| crystal | functional | remark | adsorption energy of O less that of CO by r2SCAN [eV] |
|---|---|---|---|
| tetragonal palladium monosulfide | r2SCAN meta-GGA | +2.52 eV and +2.85 eV on other faces | 2.617 |